Crystal, Case, Theory, Remark, ²H quadrupolar coupling constant (C_Q) [MHz], Asymmetry ηQ of the quadrupole coupling tensor
InGaZnO4 (amorphous), "H atom (of a hydroxyl; nearest O at 0.979 and 1.97 Å; its O has In at 2.13 Å (which has 5 O), In at 2.19 Å (6 O)) at interstitial H (charge +1; as a hydroxyl; nearest metals Zn at 2.3 Å, In at 2.5 Å, In at 2.6 Å, Ga at 2.8 Å and Zn at 3.0 Å)", LAK on r2SCAN geometries, "such values missed their lab check, which had only other elements; a learned potential made the glass", 0.251, 0.09
amorphous indium gallium zinc oxide with an atomic ratio of In:Ga:Zn = 4:1:1, "H atom (neighbours In at 1.80 Å (which has 4 O), In at 2.36 Å (5 O); nearest O at 2.52 and 2.80 Å) at an O vacancy holding one H (charge +1; as H on metal; the missing O was bonded to 2 In, 1 Ga and 1 Zn; nearest metals In at 2.1 Å, Ga at 2.1 Å, In at 2.2 Å, Zn at 2.4 Å and Zn at 3.4 Å)", r²SCAN, "such values missed their lab check, which had only other elements; a learned potential made the glass", 0.049, 0.11
amorphous indium gallium zinc oxide with an atomic ratio of In:Ga:Zn = 2:1:1, "H atom (neighbours In at 1.84 Å (which has 4 O), In at 2.05 Å (5 O); nearest O at 2.96 and 2.96 Å) at an O vacancy holding one H (charge -1; as H on metal; the missing O was bonded to 4 In; nearest metals In at 1.9 Å, In at 2.4 Å, In at 2.7 Å, In at 2.9 Å and In at 3.5 Å)", LAK on r2SCAN geometries, "such values missed their lab check, which had only other elements; a learned potential made the glass; it may ionize in a larger cell; metals trap two of the electrons, and in HSE06 such forms are almost never as stable as charge +1", 0.059, 0.13
amorphous indium gallium zinc oxide with an atomic ratio of In:Ga:Zn = 1:1:2, "H atom (neighbours In at 1.81 Å (which has 3 O), Zn at 1.82 Å (3 O); nearest O at 2.92 and 2.96 Å) at an O vacancy holding one H (charge +1; as H on metal; the missing O was bonded to 1 In, 1 Ga and 2 Zn; nearest metals In at 2.0 Å, Zn at 2.3 Å, Zn at 2.4 Å, Ga at 2.7 Å and Zn at 3.5 Å)", HSE06 on r2SCAN geometries, "such values missed their lab check, which had only other elements; a learned potential made the glass; includes a lasting rearrangement of the glass", 0.052, 0.52
amorphous indium gallium zinc oxide with an atomic ratio of In:Ga:Zn = 5:1:6, "H atom (neighbours Zn at 1.75 Å (which has 4 O), In at 1.89 Å (5 O); nearest O at 2.52 and 2.62 Å) at an O vacancy holding two H (charge 0; as two H on metals; the missing O was bonded to 2 In and 1 Ga; nearest metals Ga at 1.8 Å, In at 2.1 Å, Zn at 3.0 Å, In at 3.2 Å and Zn at 3.4 Å)", LAK on r2SCAN geometries, "such values missed their lab check, which had only other elements; a learned potential made the glass; includes a lasting rearrangement of the glass", 0.042, 0.77
amorphous indium gallium zinc oxide with an atomic ratio of In:Ga:Zn = 1:1:4, "H atom (of a hydroxyl; nearest O at 0.968 and 2.75 Å; its O has Ga at 1.94 Å (which has 5 O), Zn at 2.03 Å (4 O)) at interstitial H (charge +1; as a hydroxyl; nearest metals Ga at 2.5 Å, Zn at 2.5 Å, Zn at 2.6 Å, Zn at 2.7 Å and In at 2.8 Å)", r²SCAN, "such values missed their lab check, which had only other elements; a learned potential made the glass", 0.297, 0.06
amorphous indium gallium zinc oxide with an atomic ratio of In:Ga:Zn = 2:3:1, "H atom (of a hydroxyl; nearest O at 0.974 and 2.10 Å; its O has In at 2.18 Å (which has 6 O), In at 2.35 Å (6 O), In at 2.36 Å (6 O)) at interstitial H (charge +1; as a hydroxyl; nearest metals In at 2.7 Å, In at 2.8 Å, In at 2.9 Å, In at 2.9 Å and In at 3.0 Å)", LAK on r2SCAN geometries, "such values missed their lab check, which had only other elements; a learned potential made the glass", 0.273, 0.07
amorphous indium gallium zinc oxide with an atomic ratio of In:Ga:Zn = 2:2:1, "H atom (neighbours Ga at 1.57 Å (which has 3 O); nearest O at 2.74 and 2.78 Å) at interstitial H (charge -1; as H on metal; nearest metals Ga at 1.6 Å, Ga at 2.4 Å, Zn at 2.5 Å, Zn at 3.0 Å and In at 3.5 Å)", LAK on r2SCAN geometries, "such values missed their lab check, which had only other elements; a learned potential made the glass; usually not the lowest form at this charge; includes a lasting rearrangement of the glass", 0.077, 0.08
amorphous indium gallium zinc oxide with an atomic ratio of In:Ga:Zn = 5:1:3, "H atom (neighbours Ga at 1.70 Å (which has 3 O), In at 2.39 Å (5 O); nearest O at 2.66 and 2.84 Å) at an O vacancy holding one H (charge +1; as H on metal; the missing O was bonded to 2 In, 1 Ga and 1 Zn; nearest metals Ga at 2.0 Å, In at 2.3 Å, In at 2.5 Å, Zn at 2.5 Å and In at 3.4 Å)", LAK on r2SCAN geometries, "such values missed their lab check, which had only other elements; a learned potential made the glass", 0.046, 0.23
amorphous indium gallium zinc oxide with an atomic ratio of In:Ga:Zn = 3:1:2, "H atom (neighbours In at 1.78 Å (which has 5 O), Zn at 1.82 Å (4 O); nearest O at 2.46 and 2.46 Å) at interstitial H (charge -1; as H on metal; nearest metals In at 1.8 Å, Zn at 1.8 Å, In at 2.8 Å, Zn at 2.8 Å and Zn at 3.0 Å)", LAK on r2SCAN geometries, "such values missed their lab check, which had only other elements; a learned potential made the glass; usually not the lowest form at this charge; includes a lasting rearrangement of the glass", 0.064, 0.21
amorphous In-Ga-Zn oxide (In:Ga:Zn = 1:3:6), "H atom (neighbours Ga at 1.56 Å (which has 3 O), Zn at 2.20 Å (4 O); nearest O at 2.50 and 2.63 Å) at an O vacancy holding one H (charge -1; as H on metal; the missing O was bonded to 2 Ga and 2 Zn; nearest metals Ga at 1.8 Å, Ga at 2.2 Å, Zn at 2.4 Å, Zn at 2.6 Å and Zn at 2.9 Å)", r²SCAN, "such values missed their lab check, which had only other elements; a learned potential made the glass; metals trap two of the electrons, and in HSE06 such forms are almost never as stable as charge +1", 0.075, 0.14
amorphous indium gallium zinc oxide with an atomic ratio of In:Ga:Zn = 1:3:2, "H atom (of a hydroxyl; nearest O at 0.981 and 1.69 Å; its O has Zn at 1.91 Å (which has 5 O), In at 2.10 Å (5 O)) at interstitial H (charge -1; as a hydroxyl; nearest metals Zn at 2.4 Å, In at 2.7 Å, Ga at 2.7 Å, Zn at 2.7 Å and In at 2.8 Å)", LAK on r2SCAN geometries, "such values missed their lab check, which had only other elements; a learned potential made the glass; metals trap two of the electrons, and in HSE06 such forms are almost never as stable as charge +1; includes a lasting rearrangement of the glass", 0.233, 0.07
amorphous indium gallium zinc oxide with an atomic ratio of In:Ga:Zn = 4:2:3, "H atom (of a hydroxyl; nearest O at 0.971 and 1.99 Å; its O has Zn at 1.93 Å (which has 4 O), Zn at 2.02 Å (5 O), Zn at 2.38 Å (5 O)) at interstitial H (charge -1; as a hydroxyl; nearest metals Zn at 2.4 Å, Zn at 2.4 Å, Ga at 2.5 Å, Zn at 2.6 Å and Ga at 2.8 Å)", r²SCAN, "such values missed their lab check, which had only other elements; a learned potential made the glass; it may ionize in a larger cell; metals trap two of the electrons, and in HSE06 such forms are almost never as stable as charge +1", 0.271, 0.07
amorphous In-Ga-Zn oxide (In:Ga:Zn = 1:2:1), "H atom (neighbours Ga at 1.60 Å (which has 3 O), In at 1.91 Å (4 O); nearest O at 2.46 and 2.57 Å) at an O vacancy holding two H (charge 0; as two H on metals; the missing O was bonded to 1 In, 2 Ga and 1 Zn; nearest metals Ga at 1.8 Å, Ga at 2.1 Å, In at 2.1 Å, Zn at 2.6 Å and Zn at 3.6 Å)", r²SCAN, "such values missed their lab check, which had only other elements; a learned potential made the glass", 0.075, 0.34